γ-tellurium dioxide, +2% axial strain in the [001] direction by DSH+SOC → calculated band gap 5.13 eV [measured: unstrained TeO2 (amorphous): optical gap 3.37 eV]
MnAl2Ge (Cmcm, no. 63), (010) biaxial strain, ε = +3% by PBEsol+DMFT → largest lasting moment of a d shell in the paramagnet 0.367 μB, largest instantaneous moment of a d shell 1.917 μB, mass enhancement of the quasiparticles 1.367
C4H10N2O4 (P212121, no. 19), (001)-plane biaxial strain: -1.5%, cell clamped out of plane by r2SCAN+D3(BJ) → mean electron effective mass 3.16 electron masses
LaSc2Si4 (Immm, no. 71), (001) biaxial strain, ε = -1.5% by vdW-DF-C09 → density of states within about 0.2 eV of the Fermi level 0.436 states/eV per atom
Pb2CdH6 (I4/mmm) by HSE06 → calculated band gap 0.00 eV
LuPt2Ni (P4/mmm, no. 123) by BEEF-vdW → net magnetic moment 0.11 μB per atom
HfSn4Se10 (P-3m1, no. 164), -3% axial strain in the [1-100] direction by HSE06+D3 → volume 26.0 Å³ per atom
Ir2Ni (Cmcm, no. 63) by HSE06 → density of states within about 0.2 eV of the Fermi level 0.666 states/eV per atom, shear modulus (Hill average) 173.6 GPa, Young's modulus (Hill average) 444.2 GPa, Poisson's ratio (Hill average) 0.279, longitudinal speed of sound in a polycrystal 5.462 km/s, transverse speed of sound in a polycrystal 3.023 km/s
manganese monogermanide (P213, no. 198), moments aligned in the same direction by PBEsol → volume 12.8 Å³ per atom
TiPtCo2 (P21/m, no. 11) by r2SCAN+rVV10 → net magnetic moment 0.67 μB per atom
NbLi7 (Fm-3m) by PBEsol (remark: doubtful: a missing or small moment may come from starting with too little spin, or none) → density of states within about 0.2 eV of the Fermi level 1.575 states/eV per atom
Sc3As2Se (P-3m1), +1.5% uniaxial strain along [11-20], other dimensions held by PBEsol → reflectance at 589 nm 35.91 %, refractive index at 589 nm 3.292, extinction coefficient at 589 nm 1.458, refractive index at 193 nm 1.795, extinction coefficient at 193 nm 2.042